{"compound": "layer of atomically adsorbed F on the TiSi(210) face terminated by both Si and Ti", "system": "axes b < c < a, 10.3 F atoms/nm²", "method": "r2SCAN+rVV10 on rescaled rev-vdW-DF2 geometries", "remark": "the same calculation in rev-vdW-DF2 missed its lab check on pure metals; metastable, as a structure with a displaced host atom lies lower", "mean adsorption energy per F atom (F taken from gaseous HF minus ½ H2, negative if exothermic) [eV]": -1.18}